DFT results

Compound & System & Method & Remark & Result \\
\hline
Ge-centred dangling bond with Si₂Ge back-bonds near the SiO₂/Si₀.₇₅Ge₀.₂₅(001) interface with Si₀.₇₅Ge₀.₂₅ at its own relaxed lattice constant & 0.9 Å into the Si0.75Ge0.25 from interface 1, total charge 0, reaction: Ge-H → bare Ge + H in a nearby bond & RPBE + transition-state theory with a kT/h prefactor & one path at one site in one model; the same calculation in HSE06 missed its lab check & log10(k_f/s⁻¹) with zero-point energy correction at 125 °C -10.8; log10(k_f/s⁻¹) with zero-point energy correction at 400 °C -0.9 \\
a regular Si-O bond near the interface of orthorhombic HfO2(100) on amorphous SiO2 & 0.6 Å into the amorphous SiO2 from interface 1, total charge 0, reaction: Si-O + H2 → Si-H + H-O & HSE06 + transition-state theory with a kT/h prefactor & one path at one site in one model; may include a change elsewhere in the stack; not checked against measurements & log10(k_f/s⁻¹) with zero-point energy correction at 125 °C -24.2; log10(k_f/s⁻¹) with zero-point energy correction at 400 °C -8.8; log10 of the ZPE-corrected reverse rate constant in s⁻¹ at 125 °C 6.2; log10 of the ZPE-corrected reverse rate constant in s⁻¹ at 400 °C 9.2 \\